Simulation summary

* quartz (SiO2) (P3_221), oxygen-site carbon neighboring a copper interstitial (C_{O}–Cu_{i}), charge 0, spin 1/2, about C1 symmetry, nucleus: O with 2 Si at 1.60 to 1.65 Å, 2.79 Å from the atom with the most spin: HSE06 hybrid DFT isotropic ¹⁷O hyperfine coupling a -8.37 MHz, axial ¹⁷O hyperfine coupling b (A∥ = a + 2b) -1.99 MHz, quadrupole coupling eQVzz/h of ¹⁷O -5.33 MHz, field-gradient asymmetry η 0.27, net spin on the atom (in its Voronoi cell) 0.011 electrons, net s spin on the atom (in its PAW sphere) 0.001 electrons